compound; case; functional; remark; result
Br-passivated 2×1 Si(100) surface with each dimer atom capped by a single Br; one impact of a neutral 5 eV H atom, incident along the normal, aimed at a point 0.1 Å from the highest Si atom, on a line that passes 0.77 Å from Br 2.1 Å above the top and 0.10 Å from Si at the top, slab at 0 K, depths below the host's highest atom, negative above it; r2SCAN molecular dynamics; "the total energy wasn't well conserved; one trajectory, not a mean"; "E_kin of the projectile at 13.3 fs 4.53 eV; E_kin of the projectile at 15.5 fs 2.65 eV; E_kin of the projectile at 16.2 fs 0.79 eV; E_kin of the projectile at 41.7 fs 4.29 eV; E_kin of the projectile at 74.4 fs 3.59 eV; E_kin of the projectile at 108.9 fs 2.26 eV"
clean W(100) surface; one impact of a neutral 25 eV He atom, perpendicular impact on a slab at 0 K, lateral offsets of 1.29 and 1.64 Å from two uppermost W atoms, depth positive below the highest host atom and negative above; r2SCAN molecular dynamics; one trajectory, not a mean; "E_kin of the projectile at 12.5 fs 14.27 eV; E_kin of the projectile at 15.2 fs 11.20 eV; E_kin of the projectile at 27.4 fs 13.96 eV; E_kin of the projectile at 37.4 fs 4.70 eV; E_kin of the projectile at 38.9 fs 11.46 eV; E_kin of the projectile at 50 fs 8.89 eV"